Calculated properties

Calculations on substitutional chlorine on the oxygen site (Cl(O)) (4-fold site) in Na4SeSO8 (No. 22) (1 in 16) with AM05 yield a total magnetization of the cell of 1 μB and a maximum local spin moment of 0.196 μB.

Calculations on substitutional silicon on the aluminum site (Si(Al)) (site 2 of 2) in GaAl2N3 (No. 156) (1 in 8) with mBJ (remark: doubtful) yield a total magnetization of the cell of 0.000 μB and a maximum local spin moment of 0.000 μB.

Calculations on a neutral fluorine-site vacancy (V(F)) in RbF (No. 194) (32-atom cell) with PBE (remark: doubtful: the moment doesn't fit the electron count, so bands are partly filled on this k-mesh) yield a total magnetization of the cell of 0.890 μB and a maximum local spin moment of 0.016 μB.

Calculations on substitutional boron on the silicon site (B(Si)) in GeSi2N4 (No. 122) (1 in 8) with PBEsol yield a total magnetization of the cell of 0.994 μB and a maximum local spin moment of 0.078 μB.

With LDA, we obtain for Zr substituting for Y in Y2ZnSe4 (Fd-3m) (12.5% Zr) (remark: doubtful) a total magnetization of the cell of 0.000 μB and a maximum local spin moment of 0.000 μB.

Calculations on substitutional indium on the tin site (In(Sn)) in ilmenite-type ZnSnO3 (No. 148) (1 in 8) with PBE+D3(BJ) yield a total magnetization of the cell of 0.993 μB and a maximum local spin moment of 0.087 μB.

With PBEsol+D3(BJ), we obtain for substitutional nitrogen on the oxygen site (N(O)) (site 4 of 4) in Bi2Al4O9 (No. 55) (1 in 18) a total magnetization of the cell of 1 μB and a maximum local spin moment of 0.848 μB.

With PBE, we obtain for substitutional nitrogen on the oxygen site (N(O)) (site 2 of 4) in monoclinic AlNbO4 (No. 12) (1 in 32) a total magnetization of the cell of 1 μB and a maximum local spin moment of 0.535 μB.